DFT results

r2SCAN meta-GGA predicts that LiNiPd2 (P4/mmm) has a formation energy from the elements of -0.17 eV/atom.
r²SCAN+rVV10 gives rock-salt LaAs (Fm-3m) a formation energy from the elements of -1.83 eV/atom. As measured, it has a formation enthalpy of -73 kcal/mol (NaCl structure).